DFT results

SnP (tin monophosphide) (P4/mmm) by r²SCAN → real part of the dielectric function at 633 nm 7.6, imaginary permittivity ε″ at 633 nm 44
Ba₂PdAu₄Ga₃ (P-4m2) by r²SCAN → real part of the dielectric function at 633 nm -8.0, imaginary permittivity ε″ at 633 nm 15
RbHgSnTe3 (Cmcm) by r²SCAN+rVV10 → real part of the dielectric function at 633 nm 12, imaginary permittivity ε″ at 633 nm 5.5
Au₅As (Amm2) by r²SCAN → real part of the dielectric function at 633 nm -18, imaginary permittivity ε″ at 633 nm 20
GaAl₁₄Si (Amm2) by r²SCAN → real part of the dielectric function at 633 nm -62, imaginary permittivity ε″ at 633 nm 24
Mg₃AgZn (Pmmn) by r²SCAN → real part of the dielectric function at 633 nm -25, imaginary permittivity ε″ at 633 nm 19
Ca₂GeN₂ (Cmce) by r²SCAN → real part of the dielectric function at 633 nm 6.3, imaginary permittivity ε″ at 633 nm 1.6
Sc5TiPd6 (Immm) by r²SCAN → real part of the dielectric function at 633 nm -5.6, imaginary permittivity ε″ at 633 nm 6.5
Hf2V3Ru (R-3m) by r²SCAN → real part of the dielectric function at 633 nm -11, imaginary permittivity ε″ at 633 nm 40
Ag₃Al₄ (I4mm) by r²SCAN → real part of the dielectric function at 633 nm -27, imaginary permittivity ε″ at 633 nm 32
Ni₂PdSn (Fm-3m) by r²SCAN → real part of the dielectric function at 633 nm -6.6, imaginary permittivity ε″ at 633 nm 14
MgIn2 (Cmcm) by r²SCAN → real part of the dielectric function at 633 nm -41, imaginary permittivity ε″ at 633 nm 14
Sr2Au3 (R-3m) by r²SCAN → real part of the dielectric function at 633 nm -7.7, imaginary permittivity ε″ at 633 nm 6.8
GaSn₂ (R-3m) by r²SCAN → real part of the dielectric function at 633 nm -47, imaginary permittivity ε″ at 633 nm 47
V₃Ru₄Ge (R-3m) by r²SCAN → real part of the dielectric function at 633 nm 10, imaginary permittivity ε″ at 633 nm 45
La₃CuAu₂ (Cmmm) by r²SCAN → real part of the dielectric function at 633 nm -3.1, imaginary permittivity ε″ at 633 nm 17
Sc₂Mo₄Si₅ (Ibam) by r²SCAN → real part of the dielectric function at 633 nm 12, imaginary permittivity ε″ at 633 nm 25
Sc₈Ge₃BiTe₄ (R-3m) by r²SCAN → real part of the dielectric function at 633 nm 4.4, imaginary permittivity ε″ at 633 nm 15
Ca₃Au₈Si₃ (C2/m) by r²SCAN → real part of the dielectric function at 633 nm -7.2, imaginary permittivity ε″ at 633 nm 17
Sr2Ag4Zn3Ga (P-4m2) by r²SCAN → real part of the dielectric function at 633 nm -19, imaginary permittivity ε″ at 633 nm 12
Sc₄GaAsTe₂ (P2/m) by r²SCAN → real part of the dielectric function at 633 nm 4.4, imaginary permittivity ε″ at 633 nm 11
BaAuP (P6₃/mmc) by r²SCAN+rVV10 → real part of the dielectric function at 633 nm 13, imaginary permittivity ε″ at 633 nm 9.4
HfNi₅Ge (P4/mmm) by r²SCAN → real part of the dielectric function at 633 nm -0.70, imaginary permittivity ε″ at 633 nm 35
MgCoNiAl (F-43m) by r²SCAN → real part of the dielectric function at 633 nm -7.7, imaginary permittivity ε″ at 633 nm 18
Sr4Zn2GaSi5 (P-6m2) by r²SCAN → real part of the dielectric function at 633 nm 4.6, imaginary permittivity ε″ at 633 nm 8.7
LaRh₂GaP (P4/nmm) by r²SCAN → real part of the dielectric function at 633 nm 0.15, imaginary permittivity ε″ at 633 nm 13
La₂Rh₂Al₃ (C2/m) by r²SCAN → real part of the dielectric function at 633 nm -3.1, imaginary permittivity ε″ at 633 nm 17
Au₅In₄ (C2/m) by r²SCAN → real part of the dielectric function at 633 nm -20, imaginary permittivity ε″ at 633 nm 19
SnSb₂Te₃ (P-3m1) by r²SCAN+rVV10 → real part of the dielectric function at 633 nm 9.3, imaginary permittivity ε″ at 633 nm 42
ScHf₂Co₃ (P4/mmm) by r²SCAN → real part of the dielectric function at 633 nm 9.6, imaginary permittivity ε″ at 633 nm 13
LiLa₂Pt₄Si₃ (P-4m2) by r²SCAN → real part of the dielectric function at 633 nm -0.96, imaginary permittivity ε″ at 633 nm 14
Ca₈Ag₂Sn (C2/m) by r²SCAN → real part of the dielectric function at 633 nm -7.2, imaginary permittivity ε″ at 633 nm 9.9